Simulation summary

| Formula | Case | Theory | Remark | Removal energy (at the easiest site found, with any ligands taken from the surface) [eV] |
|---|---|---|---|---|
| diamond(100)(2×1) + 7.9 O/nm², adsorbed on the bare symmetric-dimer surface | removal of one surface atom as CO(g), surface unit cell of 1.01 nm² | HSE06//r²SCAN+rVV10 | not checked against measurements; a rebuilt layer, which a real surface needn't reach; an upper bound; r2SCAN+rVV10's magnetism here may be an artefact | 2.24 |
| initially bare a-HfO2 with 10.0 HCl adsorbed per nm² | removal of one surface atom as H2O(g), surface unit cell of 1.20 nm² | rev-vdW-DF2//r²SCAN+rVV10 | not checked against measurements; a rebuilt layer, which a real surface needn't reach; an upper bound; one patch of a glass that a learned potential made | 1.05 |
| 4H-SiC(0001) surface with every top-layer Si capped by one H, after 9.2 H per nm² are exchanged for Cl | removal of one surface atom as CCl4(g), surface unit cell of 0.98 nm² | r²SCAN+rVV10 | not checked against measurements; a rebuilt layer, which a real surface needn't reach; an upper bound; on the hexagonally stacked one of this polytype's two terraces | 13.10 |
| (2×1)-reconstructed Ge(100) with OH/H-capped dimers (one of each per dimer, every OH on the same side of the row) after OH→F exchange of 1.6 per nm² | removal of one surface atom as GeF2(g), surface unit cell of 1.28 nm² | HSE06//r²SCAN+rVV10 | not checked against measurements; an upper bound | 3.22 |
| Ru(10-10) surface carrying 17.4 adsorbed hydrogen atoms per nm², with no termination before adsorption | removal of one surface atom as Ru(g), surface unit cell of 0.92 nm² | r²SCAN+rVV10 | not checked against measurements; an upper bound; r2SCAN+rVV10's magnetism here may be an artefact | 7.87 |
| O-adsorbed ZrN(100) (θ = 2.4 O/nm², initially adsorbate-free surface) | removal of one surface atom as ZrO2(g), surface unit cell of 0.84 nm² | RPBE//r²SCAN+rVV10 | not checked against measurements; a rebuilt layer, which a real surface needn't reach; an upper bound | 5.30 |
| hydroxylated α-Al2O3(1-102), with 4.1 terminal OH and 4.1 bridging OH per nm², after adsorbing 6.6 HCl per nm² | removal of one surface atom as H2O(g), surface unit cell of 1.22 nm² | HSE06//r²SCAN+rVV10 | not checked against measurements; a rebuilt layer, which a real surface needn't reach; an upper bound; the starting surface has a lower form | 0.35 |
| O-adsorbed InP(110) (θ = 24.5 O/nm², initially adsorbate-free surface) | removal of one surface atom as In(g), surface unit cell of 1.47 nm² | r²SCAN+rVV10 | not checked against measurements; a rebuilt layer, which a real surface needn't reach; an upper bound | 5.93 |